First-principles data

| compound | theory | d_min(C–W), adsorbate C to surface W [angstrom] | d_min(O–W), adsorbate O to surface W [angstrom] | internal C-C bond length of the adsorbate [angstrom] | internal C-O bond length of the adsorbate [angstrom] |
|---|---|---|---|---|---|
| CH3C(CH3)O/W(110) | rev-vdW-DF2 | 2.19 | 2.12 | 1.51 | 1.51 |